Task: estimate the HISS result for a sheet of tetragonal ordered AuBr0.5I0.5 (P4_2cm) (1 layer) (remark: doubtful).
Answer: electron affinity 2.60 eV

Q: What does r²SCAN give for the (100) surface of SrMgSi (Pnma) (7.7 Å film)?
A: The electron affinity is 3.20 eV.

Task: estimate the HISS+SOC result for the (010) surface of CdZn2STe2 (Imm2) (12.8 Å film).
Answer: electron affinity 3.66 eV

Q: What does GGA-PBEsol give for the (010) face of monoclinic MgZn2Te3 (Cc) (19.8 Å film)?
A: The electron affinity is 3.54 eV.

Q: What does HSE give for the (010) face of orthorhombic Ca2MgPAs (Cmc2_1) (7.9 Å film)?
A: The electron affinity is 1.99 eV.

Q: What does HSE give for the (10-10) surface of BaHfS3 (R-3c) (8.1 Å film)?
A: The electron affinity is 3.81 eV.

Task: estimate the r²SCAN result for the (11-20) face of rhombohedral Ga2Al3As2Sb3 (R3m) (6.3 Å film).
Answer: electron affinity 4.80 eV

Task: estimate the HISS result for the (100) face of orthorhombic NaSr3Sb2H (Immm) (4.7 Å film).
Answer: electron affinity 1.39 eV